First-principles data

Within r²SCAN+rVV10, orthorhombic NiSi (011) with a hexagonal Hf (10-10) overlayer is found to have a work per unit area to separate the interface into two free surfaces of 5.34 J/m2, a closest atomic contact across the interface of 2.66 angstrom and a ΔΦ (Hf relative to NiSi) of -0.751 eV.

cubic SmRh (111) with a tetragonal Sn (110) overlayer was studied in r²SCAN+rVV10, where its work per unit area to separate the interface into two free surfaces equals 2.95 J/m2, its closest atomic contact across the interface equals 2.62 angstrom and its ΔΦ (Sn relative to SmRh) equals 0.679 eV.